Compound & Case & Theory & Remark & N dopant formation energy with NH$_3$ as the source and H$_2$O as the sink [eV per N] \\
\hline
a free-standing (111) film of 6 cation layers cut from polar orthorhombic (Pca21) Hf0.5Zr0.5O2 & polar axis c, Hf and Zr in alternate planes, with 1 × (OH⁻ added on the positive face and H⁺ added on the negative face), doped with 2 N for O and 1 O vacancy per 45 Å² cell, dopants in the outermost cation layer at the polarization's negative face & LDA on r²SCAN+rVV10 geometries & not checked against measurements; includes a lasting rearrangement of the host & 2.421 \\